Computed values

SevenNet-0 (machine-learned potential) predicts that CaNiAg4 [P-6m2] has an E_form of -0.07 eV atom⁻¹.
PBEsol predicts that CdS6Sn5 [No. 12] has an E_form of -0.47 eV atom⁻¹.
r²SCAN predicts that In3GaAs4 [P-4m2] has an E_form of -0.39 eV atom⁻¹.
r²SCAN predicts that Sn6S2Se3Te [C2/m] (remark: doubtful: it includes the strain energy of another functional's geometry) has an E_form of -0.36 eV atom⁻¹.
PBEsol predicts that MgZnO2 [I41/amd] has an E_form of -2.07 eV atom⁻¹.
SG4 gives Ca2RhCuN [P4/mmm] an E_form of -0.39 eV atom⁻¹.
RPA@PBEsol predicts that FeMoV2 [No. 225] (remark: doubtful: it includes the strain energy of another functional's geometry) has an E_form of -0.12 eV atom⁻¹.
PET-OMAD-S (machine-learned potential) gives HfZrSc2Ga4Sb4 [I4mm] an E_form of -0.50 eV atom⁻¹.
HSE06 gives CsIn2 [No. 74] an E_form of -0.10 eV atom⁻¹.
HSE06 gives CsF6LiPd [No. 149] an E_form of -2.19 eV atom⁻¹.
HSE06 gives AlAsIn3P3 [No. 38] an E_form of -0.42 eV atom⁻¹.
LDA predicts that HfN2Ti2 [No. 71] has an E_form of -1.91 eV atom⁻¹.
r²SCAN predicts that Al2RhZr [No. 123] has an E_form of -0.68 eV atom⁻¹.
HSE06 gives MgNi2Zr [No. 123] an E_form of -0.28 eV atom⁻¹.
r²SCAN predicts that Ta2Ti2W3 [No. 166] has an E_form of 0.01 eV atom⁻¹.
r²SCAN gives Sc2HgIn [Fm-3m] an E_form of -0.52 eV atom⁻¹.